Calculated properties

Task: estimate the r2SCAN result for Pb₈Cr₇OsO₃₂ [P1, triclinic] (element: Os).
Answer: mean screening shift of Os 4f7/2 0.99 eV